First-principles data

* Pt2SbTe3(001) surface (P-1, #2): PET-MAD ΔE_ads of undissociated CH4 (relaxed and computed with an ML potential) -0.20 eV